Computed values

With r2SCAN, we obtain for Y6Sb3Te2Se in C2/m a DOS within ~0.4 eV of EF of 0.382 states/eV per atom, a maximum zone-centre vibrational frequency of the computational cell of 183.2 cm⁻¹ and an Y2SbTe–Y2SbSe mixing energy (P4/mmm endmembers as reference) of -2.658 meV atom⁻¹.

With PBEsol, we obtain for KGeAs in P63mc a cell volume per atom of 26.6 Å3/atom.

As measured, unstrained KNbO3 (Amm2) has an electronic permittivity of 4.69, a refractive index of 2.3 and a size of the birefringence of 0.1478 (single crystal). Calculations on rhombohedral potassium niobate in R3m ((0001) biaxial strain, ε = +2%) with LDA yield an average electronic part of the relative permittivity of 5.125, a n_avg (long-wavelength limit, mean over directions) of 2.264 and an extraordinary minus ordinary refractive index of -0.152.

With optB88-vdW, we obtain for Li2TiF6 (lithium hexafluorotitanate) in P-31m (remark: doubtful) an electron effective mass m* of 9.30 m₀.

Calculations on HfAlC2 in P4/mmm with r2SCAN yield a DOS within ~0.2 eV of EF of 0.581 states/eV per atom and a mean Fermi speed of 4.599 10⁵ m/s.

With PBEsol, we obtain for Ba3P2O2Se6 in P-3m1 ((0001) biaxial strain, ε = -0.75%) (remark: without LO-TO splitting) a highest phonon wavenumber at q = 0 (without LO–TO splitting) of 1050 cm⁻¹.

With MS1, we obtain for Sc6Al2CN in Fm-3m (+1.2% uniaxial strain along [111]) a cell volume per atom of 18.1 Å3/atom.

Calculations on BaMgAu2Ga2 in P-3m1 with MACE-MPA-0 (machine-learned potential) yield a single-crystal elastic constant C44 of 19.80 GPa, a polycrystalline Poisson's ratio ν (Hill average) of 0.307, a longitudinal sound speed in the polycrystalline material of 3.206 km s⁻¹, an aggregate shear-wave velocity VS of 1.691 km s⁻¹ and a Debye temperature from elastic wave velocities of 197.5 K.

Calculations on SrCuRuGe2 in I-4m2 with GAM yield a formation energy of -0.06 eV/atom.

With r2SCAN, we obtain for CdSnSe in P3m1 (remark: without LO-TO splitting) a highest phonon wavenumber at q = 0 (without LO–TO splitting) of 138 cm⁻¹.

With rVV10, we obtain for V2TeSe3 in P-3m1 a magnetization M of 0.25 Bohr magnetons per atom.

With PBEsol, we obtain for Pt2CuAl3 in P-3m1 (remark: without LO-TO splitting) a highest phonon wavenumber at q = 0 (without LO–TO splitting) of 303 cm⁻¹.